DFT results

A N_Ga center in wurtzite GaN in P63mc (charge -1, spin 1/2, about Cs symmetry, nucleus: Ga with 4 N at 1.85 to 1.97 Å, 3.65 Å from the atom with the most spin, mean of 2 alike) was studied in PBEsol on HSE06 geometries, where its e²qQ/h for ⁶⁹Ga equals -26.9 MHz and its net spin within the atom's Voronoi cell equals 0.001 electrons.